DFT results

Compound  Symmetry  Case  Functional  Frequency below which heat is carried (50%) [cm-1]  Frequency below which heat is carried (90%) [cm-1]
CuCo3(PO4)4  Pm  at 600 K  r²SCAN+U  68  220
CuGeON  Pmc2_1  at 300 K  r²SCAN  68  199
holmium(III) sulfide  Pnma  at 600 K  r²SCAN  51  120
α-lithium aluminum hexahydride  -  at 300 K  r²SCAN  104  181
Na4NpO5  I4/m  at 300 K  r²SCAN  51  279
Co2TeO6  P42/mnm  at 600 K  r²SCAN+U  122  274
CaV(BO3)2  P-1  at 600 K  r²SCAN+U  107  306
zinc-blende beryllium polonide  -  at 600 K  r²SCAN  54  92
RbCaSb  P4/nmm  at 600 K  r²SCAN+rVV10  34  181
orthorhombic silicon phosphide  -  at 300 K  r²SCAN+rVV10  71  184
MnPdO4  C2/m  at 600 K  r²SCAN+U+rVV10  141  278
Cu2GaCrO4  P-3m1  at 600 K  r²SCAN+U  75  246
Rb4SnO4  P-1  at 300 K  r²SCAN  29  113
Na2NiO2  Cmc2_1  at 300 K  r²SCAN+U  117  263
ZrMoO4  C2/m  at 600 K  r²SCAN+U  98  267
Ba2Fe2Ti4O13  C2/m  at 300 K  r²SCAN+U  58  292
BaSrPdF6  Aea2  at 300 K  r²SCAN  37  179
CaMnSbO6  P-31c  at 600 K  r²SCAN+U  66  152
CaAlSiO4F  C2/c  at 300 K  r²SCAN  99  386
ScAl7N8  Cm  at 600 K  r²SCAN  136  398
Ge3O4  P4_2/mbc  at 300 K  r²SCAN  52  174
Cd3TeS2  Fdd2  at 300 K  r²SCAN+rVV10  22  72
strontium thiogallate  I422  at 600 K  r²SCAN  75  153
distrontium rhodate  I4_1/acd  at 300 K  r²SCAN  51  200